DFT results

At the r2SCAN meta-GGA level, MgNiSn (space group Pnma) shows an orbital-resolved DOS at E$_F$ for Ni 3d (eV⁻¹ per Ni atom) of 0.47, an orbital-resolved DOS at E$_F$ for Sn 5s (eV⁻¹ per Sn atom) of 0.047 and an orbital-resolved DOS at E$_F$ for Sn 5p (eV⁻¹ per Sn atom) of 0.51.
According to r2SCAN meta-GGA, Fe$_4$NiIr$_7$ (space group P$\bar{3}$m1) has an orbital-resolved DOS at E$_F$ for Fe 3d (eV⁻¹ per Fe atom) of 0.77, an orbital-resolved DOS at E$_F$ for Ni 3d (eV⁻¹ per Ni atom) of 0.92 and an orbital-resolved DOS at E$_F$ for Ir 5d (eV⁻¹ per Ir atom) of 0.88.
At the r2SCAN meta-GGA level, ZrPdAl (space group P6$_3$/mmc) shows an orbital-resolved DOS at E$_F$ for Zr 4d (eV⁻¹ per Zr atom) of 0.84, an orbital-resolved DOS at E$_F$ for Pd 4d (eV⁻¹ per Pd atom) of 0.23 and an orbital-resolved DOS at E$_F$ for Al 3p (eV⁻¹ per Al atom) of 0.36.
At the r2SCAN meta-GGA level, Y3RhPd2InSn2 (space group Amm2) shows an orbital-resolved DOS at E$_F$ for Sn 5p (eV⁻¹ per Sn atom) of 0.36.
According to r2SCAN meta-GGA, KSr$_2$Nb$_3$O$_9$ (space group P$\bar{3}$m1) has an orbital-resolved DOS at E$_F$ for Sr 4d (eV⁻¹ per Sr atom) of 0.031, an orbital-resolved DOS at E$_F$ for Nb 4d (eV⁻¹ per Nb atom) of 0.86 and an orbital-resolved DOS at E$_F$ for O 2p (eV⁻¹ per O atom) of 0.042.
According to r2SCAN meta-GGA, Ti$_3$Fe$_4$As$_4$ (space group Pm) has an orbital-resolved DOS at E$_F$ for Ti 3d (eV⁻¹ per Ti atom) of 0.63, an orbital-resolved DOS at E$_F$ for Fe 3d (eV⁻¹ per Fe atom) of 0.48, an orbital-resolved DOS at E$_F$ for As 4s (eV⁻¹ per As atom) of 0.007 and an orbital-resolved DOS at E$_F$ for As 4p (eV⁻¹ per As atom) of 0.085.
At the r2SCAN meta-GGA level, Cr$_2$MnSnN (space group P4/mmm) shows an orbital-resolved DOS at E$_F$ for Cr 3d (eV⁻¹ per Cr atom) of 0.50, an orbital-resolved DOS at E$_F$ for Mn 3d (eV⁻¹ per Mn atom) of 0.39, an orbital-resolved DOS at E$_F$ for Sn 5s (eV⁻¹ per Sn atom) of 0.077, an orbital-resolved DOS at E$_F$ for Sn 5p (eV⁻¹ per Sn atom) of 0.36 and an orbital-resolved DOS at E$_F$ for N 2p (eV⁻¹ per N atom) of 0.053.
According to r2SCAN meta-GGA, Ca$_2$Au$_5$Al$_3$ (space group Cmc2$_1$) has an orbital-resolved DOS at E$_F$ for Ca 3d (eV⁻¹ per Ca atom) of 0.35, an orbital-resolved DOS at E$_F$ for Au 5d (eV⁻¹ per Au atom) of 0.074 and an orbital-resolved DOS at E$_F$ for Al 3p (eV⁻¹ per Al atom) of 0.51.
At the r2SCAN meta-GGA level, Li$_2$Eu$_5$O$_8$ (space group C2/m) shows an orbital-resolved DOS at E$_F$ for Eu 5d (eV⁻¹ per Eu atom) of 0.043, an orbital-resolved DOS at E$_F$ for Eu 4f (eV⁻¹ per Eu atom) of 2.58 and an orbital-resolved DOS at E$_F$ for O 2p (eV⁻¹ per O atom) of 0.15.
According to r2SCAN meta-GGA, YNi3B2 (space group P6/mmm) has an orbital-resolved DOS at E$_F$ for Y 4d (eV⁻¹ per Y atom) of 0.49, an orbital-resolved DOS at E$_F$ for Ni 3d (eV⁻¹ per Ni atom) of 0.70 and an orbital-resolved DOS at E$_F$ for B 2p (eV⁻¹ per B atom) of 0.38.
According to r2SCAN+rVV10, La$_4$Sb$_2$PN$_2$ (space group C2/m) has an orbital-resolved DOS at E$_F$ for La 5d (eV⁻¹ per La atom) of 0.076, an orbital-resolved DOS at E$_F$ for La 4f (eV⁻¹ per La atom) of 0.046, an orbital-resolved DOS at E$_F$ for Sb 5s (eV⁻¹ per Sb atom) of 0.007, an orbital-resolved DOS at E$_F$ for Sb 5p (eV⁻¹ per Sb atom) of 0.67, an orbital-resolved DOS at E$_F$ for P 3p (eV⁻¹ per P atom) of 0.25 and an orbital-resolved DOS at E$_F$ for N 2p (eV⁻¹ per N atom) of 0.16.
According to r2SCAN meta-GGA, Ba$_5$RhPd (space group C2/c) has an orbital-resolved DOS at E$_F$ for Ba 5d (eV⁻¹ per Ba atom) of 0.65, an orbital-resolved DOS at E$_F$ for Rh 4d (eV⁻¹ per Rh atom) of 0.12 and an orbital-resolved DOS at E$_F$ for Pd 4d (eV⁻¹ per Pd atom) of 0.042.
According to r2SCAN meta-GGA, ScCu$_6$Si$_2$ (space group P4/mmm) has an orbital-resolved DOS at E$_F$ for Sc 3d (eV⁻¹ per Sc atom) of 0.68, an orbital-resolved DOS at E$_F$ for Cu 3d (eV⁻¹ per Cu atom) of 0.11 and an orbital-resolved DOS at E$_F$ for Si 3p (eV⁻¹ per Si atom) of 0.26.
At the r2SCAN meta-GGA level, Fe2P-type dimanganese phosphide (space group P$\bar{6}$2m) shows an orbital-resolved DOS at E$_F$ for Mn 3d (eV⁻¹ per Mn atom) of 0.59 and an orbital-resolved DOS at E$_F$ for P 3p (eV⁻¹ per P atom) of 0.12.
According to r2SCAN meta-GGA, LaAl$_{11}$ (space group I4$_1$/amd) has an orbital-resolved DOS at E$_F$ for La 5d (eV⁻¹ per La atom) of 0.72, an orbital-resolved DOS at E$_F$ for La 4f (eV⁻¹ per La atom) of 0.17 and an orbital-resolved DOS at E$_F$ for Al 3p (eV⁻¹ per Al atom) of 0.26.
At the r2SCAN meta-GGA level, Ti4Ni15Sb (space group P4/mmm) shows an orbital-resolved DOS at E$_F$ for Ti 3d (eV⁻¹ per Ti atom) of 0.25, an orbital-resolved DOS at E$_F$ for Ni 3d (eV⁻¹ per Ni atom) of 0.28, an orbital-resolved DOS at E$_F$ for Sb 5s (eV⁻¹ per Sb atom) of 0.009 and an orbital-resolved DOS at E$_F$ for Sb 5p (eV⁻¹ per Sb atom) of 0.86.
At the r2SCAN meta-GGA level, Ca6IrAu2 (space group P21/c) shows an orbital-resolved DOS at E$_F$ for Ca 3d (eV⁻¹ per Ca atom) of 0.33, an orbital-resolved DOS at E$_F$ for Ir 5d (eV⁻¹ per Ir atom) of 0.12 and an orbital-resolved DOS at E$_F$ for Au 5d (eV⁻¹ per Au atom) of 0.024.
According to r2SCAN meta-GGA, Ta$_4$Nb$_3$W (space group Pmna) has an orbital-resolved DOS at E$_F$ for Ta 5d (eV⁻¹ per Ta atom) of 1.04, an orbital-resolved DOS at E$_F$ for Nb 4d (eV⁻¹ per Nb atom) of 0.95 and an orbital-resolved DOS at E$_F$ for W 5d (eV⁻¹ per W atom) of 0.75.
According to r2SCAN meta-GGA, RhPdPt4 (space group Fddd) has an orbital-resolved DOS at E$_F$ for Rh 4d (eV⁻¹ per Rh atom) of 1.74, an orbital-resolved DOS at E$_F$ for Pd 4d (eV⁻¹ per Pd atom) of 1.19 and an orbital-resolved DOS at E$_F$ for Pt 5d (eV⁻¹ per Pt atom) of 1.31.
According to r2SCAN meta-GGA, YbPt$_4$Hg (space group F$\bar{4}$3m) has an orbital-resolved DOS at E$_F$ for Yb 5d (eV⁻¹ per Yb atom) of 0.20, an orbital-resolved DOS at E$_F$ for Yb 4f (eV⁻¹ per Yb atom) of 4.30, an orbital-resolved DOS at E$_F$ for Pt 5d (eV⁻¹ per Pt atom) of 0.39 and an orbital-resolved DOS at E$_F$ for Hg 5d (eV⁻¹ per Hg atom) of 0.011.
According to r2SCAN meta-GGA, Sr$_6$PtAu$_3$ (space group P2$_1$/c) has an orbital-resolved DOS at E$_F$ for Sr 4d (eV⁻¹ per Sr atom) of 0.50, an orbital-resolved DOS at E$_F$ for Pt 5d (eV⁻¹ per Pt atom) of 0.051 and an orbital-resolved DOS at E$_F$ for Au 5d (eV⁻¹ per Au atom) of 0.023.
According to r2SCAN meta-GGA, Au$_8$Zn$_2$Si (space group Cm) has an orbital-resolved DOS at E$_F$ for Au 5d (eV⁻¹ per Au atom) of 0.057, an orbital-resolved DOS at E$_F$ for Zn 3d (eV⁻¹ per Zn atom) of 0.003 and an orbital-resolved DOS at E$_F$ for Si 3p (eV⁻¹ per Si atom) of 0.22.
According to r2SCAN meta-GGA, V$_3$FeRu$_2$ (space group P4/mmm) has an orbital-resolved DOS at E$_F$ for V 3d (eV⁻¹ per V atom) of 1.39, an orbital-resolved DOS at E$_F$ for Fe 3d (eV⁻¹ per Fe atom) of 0.58 and an orbital-resolved DOS at E$_F$ for Ru 4d (eV⁻¹ per Ru atom) of 0.47.
At the r2SCAN meta-GGA level, K$_4$PdO$_4$ (space group I4/m) shows an orbital-resolved DOS at E$_F$ for Pd 4d (eV⁻¹ per Pd atom) of 1.29 and an orbital-resolved DOS at E$_F$ for O 2p (eV⁻¹ per O atom) of 0.78.